Simulation summary

ordered Ga<sub>0.5</sub>Al<sub>0.5</sub>Sb (No. 115), K substituting for Al (K<sub>Al</sub>), an ordered alloy by DD-RSH-CAM => r<sub>min</sub>(K–Sb), charge state q = 0 3.01 Å, off-centre displacement of the K atom at charge 0 1.33 Å, r<sub>min</sub>(K–Sb), charge state q = -1 3.00 Å, off-centre displacement of the K atom at charge -1 1.15 Å, r<sub>min</sub>(K–Sb), charge state q = -2 3.08 Å, off-centre displacement of the K atom at charge -2 1.23 Å